At the r²SCAN+U shifted to the HSE06 gap level, B2CrGaO6 (space group R-3) shows a direct optical absorption onset E_onset at 1 μm⁻¹ of 5.15 eV, a calculated onset energy in excess of the band gap E_g of 0.10 eV, a direct optical absorption onset E_onset at 10 μm⁻¹ of 5.56 eV, a linear absorption coefficient (direct transitions, 589 nm) of 0.00 per μm and an ideal solar cell efficiency for a 0.5 μm thick absorber with direct absorption only of 0.0 %.
At the r²SCAN+rVV10 shifted to the HSE06 gap level, K3Ho3NpS8 (space group R-3m) (remark: 4f levels left out) shows a direct optical absorption onset E_onset at 1 μm⁻¹ of 3.19 eV, a calculated onset energy in excess of the band gap E_g of 0.21 eV, a direct optical absorption onset E_onset at 10 μm⁻¹ of 4.05 eV, a linear absorption coefficient (direct transitions, 589 nm) of 0.00 per μm and an ideal solar cell efficiency for a 0.5 μm thick absorber with direct absorption only of 1.3 %.
According to r²SCAN+rVV10 shifted to the HSE06 gap, C14H8O3 (space group C2/c) has a direct optical absorption onset E_onset at 1 μm⁻¹ of 2.86 eV, a calculated onset energy in excess of the band gap E_g of 0.04 eV, a direct optical absorption onset E_onset at 10 μm⁻¹ of 2.92 eV, a linear absorption coefficient (direct transitions, 589 nm) of 0.00 per μm and an ideal solar cell efficiency for a 0.5 μm thick absorber with direct absorption only of 6.2 %.
According to r²SCAN shifted to the HSE06 gap, Ga2La8O19Ti2 (space group Pm) has a direct optical absorption onset E_onset at 1 μm⁻¹ of 4.24 eV, a calculated onset energy in excess of the band gap E_g of 0.29 eV, a direct optical absorption onset E_onset at 10 μm⁻¹ of 5.21 eV, a linear absorption coefficient (direct transitions, 589 nm) of 0.00 per μm and an ideal solar cell efficiency for a 0.5 μm thick absorber with direct absorption only of 0.0 %.
According to r²SCAN+rVV10 shifted to the HSE06 gap, magnesium telluromolybdate (space group P21212) has a direct optical absorption onset E_onset at 1 μm⁻¹ of 4.29 eV, a calculated onset energy in excess of the band gap E_g of 0.10 eV, a direct optical absorption onset E_onset at 10 μm⁻¹ of 4.39 eV, a linear absorption coefficient (direct transitions, 589 nm) of 0.00 per μm and an ideal solar cell efficiency for a 0.5 μm thick absorber with direct absorption only of 0.0 %.
According to r²SCAN+rVV10 shifted to the HSE06 gap, CsLiHg2Br6 (space group R-3) has a direct optical absorption onset E_onset at 1 μm⁻¹ of 3.62 eV, a calculated onset energy in excess of the band gap E_g of 0.42 eV, a direct optical absorption onset E_onset at 10 μm⁻¹ of 3.92 eV, a linear absorption coefficient (direct transitions, 589 nm) of 0.00 per μm and an ideal solar cell efficiency for a 0.5 μm thick absorber with direct absorption only of 1.1 %.
According to r²SCAN+U shifted to the HSE06 gap, Sr2MnWO6 (space group P21/c) has a direct optical absorption onset E_onset at 1 μm⁻¹ of 3.29 eV, a calculated onset energy in excess of the band gap E_g of 0.21 eV, a direct optical absorption onset E_onset at 10 μm⁻¹ of 3.44 eV, a linear absorption coefficient (direct transitions, 589 nm) of 0.00 per μm and an ideal solar cell efficiency for a 0.5 μm thick absorber with direct absorption only of 2.3 %.
According to r²SCAN+U shifted to the HSE06 gap, CrF6LiNa2 (space group P21/c) has a direct optical absorption onset E_onset at 1 μm⁻¹ of 6.09 eV, a calculated onset energy in excess of the band gap E_g of 0.15 eV, a direct optical absorption onset E_onset at 10 μm⁻¹ of 8.59 eV, a linear absorption coefficient (direct transitions, 589 nm) of 0.00 per μm and an ideal solar cell efficiency for a 0.5 μm thick absorber with direct absorption only of 0.0 %.
According to r²SCAN+rVV10 shifted to the HSE06 gap, Br8Cs3Na3Pb (space group R-3m) has a direct optical absorption onset E_onset at 1 μm⁻¹ of 4.79 eV, a calculated onset energy in excess of the band gap E_g of 0.37 eV, a direct optical absorption onset E_onset at 10 μm⁻¹ of 4.85 eV, a linear absorption coefficient (direct transitions, 589 nm) of 0.00 per μm and an ideal solar cell efficiency for a 0.5 μm thick absorber with direct absorption only of 0.0 %.
At the r²SCAN+rVV10 shifted to the HSE06 gap level, Hf(SeO4)2 (space group P-3m1) shows a direct optical absorption onset E_onset at 1 μm⁻¹ of 6.32 eV, a calculated onset energy in excess of the band gap E_g of 0.42 eV, a direct optical absorption onset E_onset at 10 μm⁻¹ of 6.86 eV, a linear absorption coefficient (direct transitions, 589 nm) of 0.00 per μm and an ideal solar cell efficiency for a 0.5 μm thick absorber with direct absorption only of 0.0 %.
According to r²SCAN shifted to the HSE06 gap, 18R-ZnS (space group R3m) has a direct optical absorption onset E_onset at 1 μm⁻¹ of 3.43 eV, a calculated onset energy in excess of the band gap E_g of 0.03 eV, a direct optical absorption onset E_onset at 10 μm⁻¹ of 4.63 eV, a linear absorption coefficient (direct transitions, 589 nm) of 0.00 per μm and an ideal solar cell efficiency for a 0.5 μm thick absorber with direct absorption only of 1.5 %.
At the r²SCAN shifted to the HSE06 gap level, BeCN2 (space group I-42d) shows a direct optical absorption onset E_onset at 1 μm⁻¹ of 6.26 eV, a calculated onset energy in excess of the band gap E_g of 0.46 eV, a direct optical absorption onset E_onset at 10 μm⁻¹ of 6.41 eV, a linear absorption coefficient (direct transitions, 589 nm) of 0.00 per μm and an ideal solar cell efficiency for a 0.5 μm thick absorber with direct absorption only of 0.0 %.
According to r²SCAN+rVV10 shifted to the HSE06 gap, C4H2BrIN2 (space group Pnma) has a direct optical absorption onset E_onset at 1 μm⁻¹ of 4.05 eV, a calculated onset energy in excess of the band gap E_g of 0.17 eV, a direct optical absorption onset E_onset at 10 μm⁻¹ of 4.17 eV, a linear absorption coefficient (direct transitions, 589 nm) of 0.00 per μm and an ideal solar cell efficiency for a 0.5 μm thick absorber with direct absorption only of 0.0 %.
According to r²SCAN shifted to the HSE06 gap, F7HfKPd (space group Pnna) has a direct optical absorption onset E_onset at 1 μm⁻¹ of 4.10 eV, a calculated onset energy in excess of the band gap E_g of 0.02 eV, a direct optical absorption onset E_onset at 10 μm⁻¹ of 4.31 eV, a linear absorption coefficient (direct transitions, 589 nm) of 0.00 per μm and an ideal solar cell efficiency for a 0.5 μm thick absorber with direct absorption only of 0.0 %.
At the r²SCAN shifted to the HSE06 gap level, Ba2BrH2IO2 (space group P3m1) shows a direct optical absorption onset E_onset at 1 μm⁻¹ of 5.43 eV, a calculated onset energy in excess of the band gap E_g of 0.68 eV, a direct optical absorption onset E_onset at 10 μm⁻¹ of 5.65 eV, a linear absorption coefficient (direct transitions, 589 nm) of 0.00 per μm and an ideal solar cell efficiency for a 0.5 μm thick absorber with direct absorption only of 0.0 %.
At the r²SCAN+rVV10 shifted to the HSE06 gap level, RbK2Tl3I6 (space group C2/m) shows a direct optical absorption onset E_onset at 1 μm⁻¹ of 4.01 eV, a calculated onset energy in excess of the band gap E_g of 0.24 eV, a direct optical absorption onset E_onset at 10 μm⁻¹ of 4.50 eV, a linear absorption coefficient (direct transitions, 589 nm) of 0.00 per μm and an ideal solar cell efficiency for a 0.5 μm thick absorber with direct absorption only of 0.1 %.